We ran transition-state theory on HSE06-D3(BJ)//r2SCAN+rVV10 with a ωB97M-V cluster correction on the reaction Si (second layer) + Ge (top layer) → Si (top layer) + Ge (second layer) (direct exchange between the top two layers; the two bonded atoms swap places directly, with no adatom or vacancy to help) on H-covered Ge(001)-2×1 (2.56 nm² cell) (remark: not checked against measurements) and found that its log10 of the rate coefficient for crossing the barrier, in s⁻¹, at 300 °C is -14.2, its log10 of the rate coefficient for crossing the barrier, in s⁻¹, at 400 °C is -10.0 and its log10 of the rate coefficient for crossing the barrier, in s⁻¹, at 500 °C is -6.9. We ran transition-state theory on ωB97M-V//r2SCAN+rVV10 on the reaction O-H* + SiMe3Cl + H2O → O-SiMe3* + HCl + H2O (first ligand exchange) on alpha-cristobalite SiO2 (101) surface, single silanol coverage 4.9 /nm² (cell cross-section 1.63 nm² parallel to the surface) (remark: r2SCAN+rVV10 missed its lab check on barriers) and found that its log₁₀ of the first-order rate constant for reaction from the adsorbed state, in s⁻¹, at 100 °C is -5.3, its log₁₀ of the first-order rate constant for reaction from the adsorbed state, in s⁻¹, at 200 °C is -1.8, its log₁₀ of the first-order rate constant for reaction from the adsorbed state, in s⁻¹, at 300 °C is 0.4 and its log₁₀ of the first-order rate constant for reaction from the adsorbed state, in s⁻¹, at 400 °C is 1.9. When the reaction H* + H* → H2(g) (recombinative desorption) at the two atoms of one dimer (Si-H and Si-H) on H-covered Si(001)-2×1, with one Ga atom just under the site (2.36 nm² cell) is calculated with transition-state theory on HSE06-D3(BJ)//r2SCAN+rVV10 (remark: r2SCAN+rVV10 missed its lab check on barriers; its electronic state is in doubt), the log10 of the rate coefficient for crossing the barrier, in s⁻¹, at 400 °C is -0.1, the log10 of the rate coefficient for crossing the barrier, in s⁻¹, at 600 °C is 3.0, the log10 of the rate coefficient for crossing the barrier, in s⁻¹, at 800 °C is 4.9 and the log10 of the rate coefficient for crossing the barrier, in s⁻¹, at 1000 °C is 6.2. We ran transition-state theory on r2SCAN+rVV10 on the reaction PH3(g) → PH2* + H* (dissociative adsorption) at neighbouring atoms of two dimers in one row (bare Si and bare Si) on clean Si(001)-2x1 (cell cross-section 2.36 nm² parallel to the surface) (remark: this method missed its lab check on barriers; the path was followed in a higher electronic state) and found that its log₁₀ of the first-order rate constant for reaction from the adsorbed state, in s⁻¹, at 400 °C is 10.0, its log₁₀ of the first-order rate constant for reaction from the adsorbed state, in s⁻¹, at 600 °C is 10.6, its log₁₀ of the first-order rate constant for reaction from the adsorbed state, in s⁻¹, at 800 °C is 10.9 and its log₁₀ of the first-order rate constant for reaction from the adsorbed state, in s⁻¹, at 1000 °C is 11.2. When the ligand transfer O* + BBr3 → O-BBr2* + Br*, which hands Br to a top Mo atom (originally bonded to 6 O) on α-MoO3 (010), clean surface (simulation cell with a 1.29 nm² cross-section parallel to the surface) is calculated with transition-state theory on HSE06-D3(BJ)//r2SCAN+rVV10 (remark: not checked against measurements; a higher saddle may lie on the way; its electronic state is in doubt; the saddle covers only a later part of the step; the slab may be too thin), the log10 of the first-order rate constant in s⁻¹ for reaction of the adsorbed reactant at 150 °C is 6.0, the log10 of the first-order rate constant in s⁻¹ for reaction of the adsorbed reactant at 250 °C is 7.2 and the log10 of the first-order rate constant in s⁻¹ for reaction of the adsorbed reactant at 350 °C is 8.1. When the etch step *OH + *OH → *O + H2O(g) (H2O forming from OH and a neighbouring OH; once the site has reacted with 2 HCl) on bare anatase TiO2(101) (simulation cell with a 1.16 nm² cross-section parallel to the surface) is calculated with transition-state theory on rev-vdW-DF2//r2SCAN+rVV10 (remark: not checked against measurements; the initial surface may have a lower form; the products lie above the transition state), the log10 of the rate coefficient for barrier crossing in s⁻¹ at 25 °C is 1.3, the log10 of the rate coefficient for barrier crossing in s⁻¹ at 250 °C is 6.0 and the log10 of the rate coefficient for barrier crossing in s⁻¹ at 600 °C is 8.5. When the reaction Cl* + H* → HCl(g) (recombinative desorption; both atoms leave one Ge atom) with both atoms from the first of two neighbouring top atoms that aren't dimerised (GeH-Cl and GeH-H) on otherwise H-passivated Ge(001)-2×1 surface (cell cross-section 2.56 nm² parallel to the surface) is calculated with transition-state theory on ωB97M-V//r2SCAN+rVV10 with a CCSD(T) cluster correction (remark: r2SCAN+rVV10 missed its lab check on barriers), the log10 of the rate coefficient for crossing the barrier, in s⁻¹, at 300 °C is -4.8, the log10 of the rate coefficient for crossing the barrier, in s⁻¹, at 400 °C is -2.0 and the log10 of the rate coefficient for crossing the barrier, in s⁻¹, at 500 °C is 0.0. We ran transition-state theory on RPBE//r2SCAN+rVV10 on the reaction O-H* + O-AlMeCl* → (O)2AlCl* + CH4 (later ligand exchange; following O-H* + AlMe2Cl → O-AlMeCl* + CH4; the grafted Al is bonded to one O and two OH of the surface) on hydroxylated α-Al2O3(0001) with 15.3 bridging OH/nm² (cell cross-section 1.37 nm² parallel to the surface) (remark: r2SCAN+rVV10 missed its lab check on barriers) and found that its log10 of the rate coefficient for crossing the barrier, in s⁻¹, at 100 °C is 6.0, its log10 of the rate coefficient for crossing the barrier, in s⁻¹, at 200 °C is 7.4, its log10 of the rate coefficient for crossing the barrier, in s⁻¹, at 300 °C is 8.3 and its log10 of the rate coefficient for crossing the barrier, in s⁻¹, at 400 °C is 9.0. We ran transition-state theory on HSE06-D3(BJ)//r2SCAN+rVV10 on the reaction SiH4(g) → SiH3* + H* (dissociative adsorption) at the two atoms of one dimer (bare Si and bare Si) on adsorbate-free Si(001)-2×1 with one C atom on the nearest crystallographically similar top site not bonded to the site (cell cross-section 2.36 nm² parallel to the surface) (remark: r2SCAN+rVV10 missed its lab check on barriers) and found that its log₁₀ of the first-order rate constant for reaction from the adsorbed state, in s⁻¹, at 800 °C is 11.0 and its log₁₀ of the first-order rate constant for reaction from the adsorbed state, in s⁻¹, at 1000 °C is 11.2. When the reaction P (second layer) + Si (top layer) → P (top layer) + Si (second layer) (direct exchange between the top two layers; the two bonded atoms swap places directly, with no adatom or vacancy to help) on clean Si(001)-(2×1) under −1.5% biaxial strain (cell cross-section 2.29 nm² parallel to the surface) is calculated with transition-state theory on RPBE//r2SCAN+rVV10 (remark: not checked against measurements; a higher saddle may lie on the way; its electronic state is in doubt), the log10 of the rate coefficient for crossing the barrier, in s⁻¹, at 400 °C is 4.4, the log10 of the rate coefficient for crossing the barrier, in s⁻¹, at 600 °C is 6.5, the log10 of the rate coefficient for crossing the barrier, in s⁻¹, at 800 °C is 7.7 and the log10 of the rate coefficient for crossing the barrier, in s⁻¹, at 1000 °C is 8.6. When the etch step (*N)SiF3 + H2O(g) + H2O(g) → *NH + H2O(g) + SiF3(OH)(g) (H2O breaking the last Si-N back bond, with a second H2O as the proton's relay; once the site has reacted with 2 HF; the site also has a dative bond) on β-phase Si3N4(0001) with mixed surface termination, 6.0 NH2 plus 6.0 NH per nm² (simulation cell with a 1.50 nm² cross-section parallel to the surface) is calculated with transition-state theory on r2SCAN+rVV10 (remark: this method missed its lab check on barriers; a higher saddle may lie on the way; other bonds change too; the reference surface relaxed to a lower form), the log10 of the first-order rate constant in s⁻¹ for reaction of the adsorbed reactant at 25 °C is -3.7, the log10 of the first-order rate constant in s⁻¹ for reaction of the adsorbed reactant at 250 °C is 2.1 and the log10 of the first-order rate constant in s⁻¹ for reaction of the adsorbed reactant at 600 °C is 5.2. We ran transition-state theory on RPBE//r2SCAN+rVV10 on the reaction O-H* + AlMe2(OiPr) → O-AlMe(OiPr)* + CH4 (first ligand exchange) on amorphous HfO2 surface with an OH density of 6.7 nm⁻² (cell cross-section 1.19 nm² parallel to the surface) (remark: r2SCAN+rVV10 missed its lab check on barriers; one patch of a glass that a learned potential made) and found that its log₁₀ of the first-order rate constant for reaction from the adsorbed state, in s⁻¹, at 100 °C is -0.5, its log₁₀ of the first-order rate constant for reaction from the adsorbed state, in s⁻¹, at 200 °C is 2.1, its log₁₀ of the first-order rate constant for reaction from the adsorbed state, in s⁻¹, at 300 °C is 3.8 and its log₁₀ of the first-order rate constant for reaction from the adsorbed state, in s⁻¹, at 400 °C is 5.0. We ran transition-state theory on rev-vdW-DF2//r2SCAN+rVV10 on the reaction AsH3(g) → AsH2* + H* (dissociative adsorption) at the two atoms of one dimer (bare Si and bare Si) on clean Si(001)-2×1, with one Sb atom just under the site (2.36 nm² cell) (remark: r2SCAN+rVV10 missed its lab check on barriers; its electronic state is in doubt) and found that its log₁₀ of the first-order rate constant for reaction from the adsorbed state, in s⁻¹, at 800 °C is 10.0 and its log₁₀ of the first-order rate constant for reaction from the adsorbed state, in s⁻¹, at 1000 °C is 10.5. We ran transition-state theory on rev-vdW-DF2//r2SCAN+rVV10 on the reaction OMe* → H2C=O* + H* (ligand's decomposition on a metal; following MeOH → OMe* + H) on unpassivated Mo(110) surface (cell cross-section 1.12 nm² parallel to the surface) and found that its log10 of the rate coefficient for crossing the barrier, in s⁻¹, at 100 °C is 3.1, its log10 of the rate coefficient for crossing the barrier, in s⁻¹, at 200 °C is 5.1, its log10 of the rate coefficient for crossing the barrier, in s⁻¹, at 300 °C is 6.5 and its log10 of the rate coefficient for crossing the barrier, in s⁻¹, at 400 °C is 7.4.